First-principles data

Zr6Pb2C3H4 [R-3m] was studied in r²SCAN, where its net spin moment equals 0.0 μ_B/atom.
Within r²SCAN, trigonal Nb₂Ag₂Hg₇Pb₅S₄ [P3̄m1, no. 164] is found to have a net spin moment of 0.0 μ_B/atom.
zinc-blende CdS [F4̄3m, no. 216] was studied in r²SCAN, where its net spin moment equals 0.0 μ_B/atom.
Within r2SCAN+rVV10, CsY16Ni14Bi14Te4 [Pm] is found to have a net spin moment of 0.0 μ_B/atom.
tetragonal MgHfPt₅ [P4/mmm, no. 123] was studied in r²SCAN, where its net spin moment equals 0.0 μ_B/atom.
tetragonal Ba₅Hg₃O [I4/mcm, no. 140] was studied in r2SCAN+rVV10, where its net spin moment equals 0.0 μ_B/atom.
orthorhombic InVO₄ [Cmcm, no. 63] was studied in r2SCAN+rVV10, where its net spin moment equals 0.0 μ_B/atom.
Within r²SCAN, monoclinic Ga(OH)₂Cl [Cc, no. 9] is found to have a net spin moment of 0.0 μ_B/atom.
Within r²SCAN, tetragonal NaGdO₂ [I4₁/amd, no. 141] is found to have a net spin moment of 0.0 μ_B/atom.
Within r²SCAN, WMo3BC3 [P-6m2] is found to have a net spin moment of 0.0 μ_B/atom.
Within GGA-PBEsol, CsCl-type CoAl is found to have a net spin moment of 0.0 μ_B/atom.
Within r2SCAN+rVV10, HgInP2 [P-4m2] is found to have a net spin moment of 0.0 μ_B/atom.